Computed values

rearranged form of bare monoclinic HfO2(001), then modified (added HCl: 0.9 per nm²), recoil ejection of HfCl from the surface, kick along the outward normal to the group HfCl as a whole with ligands that it shared with its neighbours, which has 5 Hf-O and 1 Cl-Hf bonds to the surface and whose Hf lies 1.97 Å below the highest atom, 1.06 nm² cell at 0 K, one trajectory after a recoil of 18.75 eV, the departing fragment being the kicked atoms with any ligands that hung on them, less any that have broken away
functional: r²SCAN molecular dynamics
inward force on the departing fragment at 112.3 fs: 3.87 eV/Å
inward force on the departing fragment at 137.8 fs: -0.03 eV/Å
inward force on the departing fragment at 166.3 fs: 2.34 eV/Å
inward force on the departing fragment at 200.8 fs: 2.46 eV/Å
inward force on the departing fragment at 239.8 fs: 1.23 eV/Å